slab model of the orthorhombic Pca21 HfO2 (111) surface (free-standing, 3 cation layers), polar axis [001], H2O-covered surfaces (4 H2O/45 Å² each); HSE06 on r2SCAN+rVV10 geometries (remark: not checked against measurements); parent bulk phase energy with the monoclinic (P21/c) bulk set to zero: 72.4 meV per cation